orthorhombic TiI2Cl in Cmcm by r2SCAN+U+rVV10 → nearest neighbours (Ti–Cl) 2.43 Å, nearest neighbours (Ti–I) 2.82 Å
rhombohedral Co15Mn2Y2 in R-3m by r²SCAN → nearest neighbours (Co–Co) 2.38 Å, nearest neighbours (Mn–Co) 2.52 Å, nearest neighbours (Y–Co) 2.89 Å
YAu2(SO4)4 in C2/m by r²SCAN → nearest neighbours (S–O) 1.45 Å, nearest neighbours (Au–O) 2.00 Å, nearest neighbours (Y–O) 2.38 Å
monoclinic Sr2SnO8H8 in P2_1/c by r2SCAN+rVV10 → nearest neighbours (O–H) 0.97 Å, nearest neighbours (Sn–O) 2.04 Å, nearest neighbours (Sr–O) 2.58 Å
tetragonal LiGaSe2O6 in I-42d by r²SCAN → nearest neighbours (Se–O) 1.69 Å, nearest neighbours (Ga–O) 1.96 Å, nearest neighbours (Li–O) 1.98 Å
cubic Tl3LiF6 in Fm-3m by r²SCAN → nearest neighbours (Li–F) 2.07 Å, nearest neighbours (Tl–F) 2.17 Å
orthorhombic Cu2BiS3 in Fdd2 by r²SCAN → nearest neighbours (Cu–S) 2.28 Å, nearest neighbours (Bi–S) 2.60 Å
monoclinic Pt8NiW2 in C2/m by r²SCAN → nearest neighbours (Ni–Pt) 2.71 Å, nearest neighbours (Pt–Pt) 2.72 Å, nearest neighbours (W–Pt) 2.72 Å
Cs2KRuO4 in I-4 by r²SCAN → nearest neighbours (Ru–O) 1.82 Å, nearest neighbours (K–O) 2.59 Å, nearest neighbours (Cs–O) 2.93 Å
hexagonal Sn2PdZr6 in P-62m by r²SCAN → nearest neighbours (Zr–Pd) 2.71 Å, nearest neighbours (Zr–Sn) 3.03 Å
Cs2TlVI6 in C2/m by r2SCAN+U+rVV10 → nearest neighbours (V–I) 2.78 Å, nearest neighbours (Tl–I) 3.28 Å, nearest neighbours (Cs–I) 3.87 Å
monoclinic MgCrO5P in C2/c by r2SCAN+U → nearest neighbours (P–O) 1.54 Å, nearest neighbours (Cr–O) 1.86 Å, nearest neighbours (Mg–O) 1.87 Å
tetragonal SnIn3Au4Ba2 in P-4m2 by r²SCAN → nearest neighbours (Au–In) 2.76 Å, nearest neighbours (Au–Sn) 2.83 Å, nearest neighbours (Ba–Au) 3.64 Å
rhombohedral Zn12Pd5Ca2 in R-3m by r²SCAN → nearest neighbours (Pd–Zn) 2.56 Å, nearest neighbours (Pd–Pd) 2.69 Å, nearest neighbours (Ca–Pd) 2.97 Å
BaYSi4 in Pbam by r²SCAN → nearest neighbours (Si–Si) 2.37 Å, nearest neighbours (Y–Si) 2.98 Å, nearest neighbours (Ba–Si) 3.43 Å
orthorhombic BeCs2SiS4 in Fddd by r2SCAN+rVV10 → nearest neighbours (Si–S) 2.12 Å, nearest neighbours (Be–S) 2.13 Å, nearest neighbours (Cs–S) 3.56 Å
Np2Co2In in P4/mbm by r²SCAN → nearest neighbours (Np–Co) 2.74 Å, nearest neighbours (Co–In) 2.96 Å
orthorhombic InAg14Cu in Amm2 by r²SCAN → nearest neighbours (Ag–Ag) 2.85 Å, nearest neighbours (Cu–Ag) 2.86 Å, nearest neighbours (Cu–In) 2.89 Å
monoclinic Cr2Cu2O7 in C2/c by r2SCAN+U → nearest neighbours (Cr–O) 1.63 Å, nearest neighbours (Cu–O) 1.92 Å
monoclinic Ag2Na2KBr5 in C2/m by r2SCAN+rVV10 → nearest neighbours (Ag–Br) 2.84 Å, nearest neighbours (Na–Br) 2.91 Å, nearest neighbours (K–Br) 3.12 Å
monoclinic Fe2CdBr8 in C2/m by r2SCAN+U+rVV10 → nearest neighbours (Fe–Br) 2.30 Å, nearest neighbours (Cd–Br) 2.77 Å
hexagonal ReAcH9 in P6_3/mmc by r²SCAN → nearest neighbours (Re–H) 1.72 Å, nearest neighbours (Ac–H) 2.56 Å
tetragonal AlNi4Y2Ge3 in P-4m2 by r²SCAN → nearest neighbours (Ni–Ge) 2.33 Å, nearest neighbours (Ni–Al) 2.39 Å, nearest neighbours (Y–Ge) 3.06 Å
tetragonal UTl4O5 in I4/m by r²SCAN → nearest neighbours (U–O) 2.05 Å, nearest neighbours (Tl–O) 2.50 Å